pyrrole adsorbed on bare Mo(110), intact molecule, surface coverage 0.89 nm^-2
functional: r²SCAN+rVV10
net Bader charge on the adsorbate: -1.02 e
work function change on adsorption: -0.95 eV

CH2 on Al/Ni-terminated NiAl(110) with 8.5 preadsorbed CH3 per nm², supercell area of 0.94 nm²
functional: rev-vdW-DF2
remark: the layer rearranges into a higher form than its reference, and a lower one may exist
net Bader charge on the adsorbate: -0.97 e
work function change on adsorption: 0.16 eV
highest harmonic wavenumber of the adsorbate: 2968 cm-1